DFT results

Task: estimate the vdW-DF2 result for Sn_Bi in Ni₅GaBi in P4/mmm, no. 123 (1/4 substitution) (remark: doubtful: it includes the strain energy of another functional's geometry).
Answer: energy of substitution -0.66 eV

Q: What does rVV10 give for a thin (001)-oriented layer of NiCuTe (thickness ≈ 12 Å, indices referred to the ordered cell, Ag substituted for the outermost Cu)?
A: The density of states within about 0.2 eV of the Fermi energy is 0.684 states/eV per atom.

Q: What does r2SCAN give for TiNi₈ in I4/mmm, no. 139?
A: The density of states within about 0.2 eV of the Fermi energy is 0.855 states/eV per atom, the spin polarisation in the vicinity of the Fermi level is -62.44 % and the largest on-site spin moment is 0.544 μ_B.

Task: estimate the r²SCAN+rVV10 result for Al substituting for Si in CaMnRuSi2 in I-4m2 (1 in 10) (remark: doubtful: it includes the strain energy of another functional's geometry).
Answer: energy of substitution 1.16 eV

Task: estimate the vdW-DF3-opt1 result for Ge₂C in I-4m2, no. 119 (remark: doubtful: the average over energy may be far from the value at the Fermi level itself, and can even change the other way).
Answer: density of states within about 0.4 eV of the Fermi energy 0.081 states/eV per atom

Q: What does PBEsol give for TiRu₄Ge₃ in I4/mmm, no. 139?
A: The average volume per atom is 13.5 Å³/atom.

Task: estimate the r2SCAN result for Pt₄Cu₃Al in C2/m, no. 12.
Answer: average volume per atom 13.6 Å³/atom

Q: What does MS-PBEl give for W_Mo in YMoN₃ in C2/c, no. 15 (1/8 substitution)?
A: The calculated largest E_g near the Fermi energy is 2.287 eV and the calculated HOMO-LUMO energy gap ΔE_HL is 2.287 eV.

Q: What does HSE06 give for a (100)-oriented MoMn₂B₄ surface in Immm, no. 71 (thickness t = 6.0 Å) (remark: doubtful)?
A: The E_vac − E_F is 4.90 eV.

Q: What does r2SCAN give for I_Te in Y₄C₂Te in P2₁/m, no. 11 (1/4 substitution)?
A: The lattice parameter a is 3.805 angstrom, the b is 12.87 angstrom, the unit cell dimension c is 6.500 angstrom, the average distance from the dopant site to its 8 nearest neighbors is 3.269 angstrom and the lattice volume change on a per-atom basis is 0.455 %.

Q: What does PBEsol give for the (0001) surface of Pd2SnSe3 in P-3m1 (15.0 Å film)?
A: The density of states within about 0.2 eV of the Fermi energy is 0.543 states/eV per atom.

Task: estimate the r2SCAN result for a (110)-oriented Ag₂SbTe₂Se surface in Cmc2₁, no. 36 (thickness t = 12.4 Å).
Answer: average nearest-neighbor distance ⟨d_NN⟩ 2.676 angstrom, height difference between the highest and lowest nuclei in the film 11.06 angstrom and shortest nearest-neighbor distance 2.554 angstrom

Q: What does HSE06 give for the (11-20) surface of GeHfO3 in R3m (11.5 Å film)?
A: The calculated E_gap is 3.90 eV.

Task: estimate the HSE06 result for Pb_Sn⁰ (next to 3 Se) in PbSnSSe in Pm, no. 6 (32 atoms per supercell).
Answer: calculated largest E_g near the Fermi energy 1.091 eV and calculated HOMO-LUMO energy gap ΔE_HL 1.091 eV

Task: estimate the HSE06 result for a (010)-oriented MgHg₂SSe₂ surface in Cmc2₁, no. 36 (thickness t = 3.6 Å).
Answer: average nearest-neighbor distance ⟨d_NN⟩ 2.466 angstrom, height difference between the highest and lowest nuclei in the film 1.975 angstrom and shortest nearest-neighbor distance 2.373 angstrom

Q: What does PBEsol give for a (110)-oriented NbRhCoGa surface in F-43m, no. 216 (thickness t = 8.6 Å)?
A: The average nearest-neighbor distance ⟨d_NN⟩ is 2.499 angstrom, the height difference between the highest and lowest nuclei in the film is 6.608 angstrom and the shortest nearest-neighbor distance is 2.389 angstrom.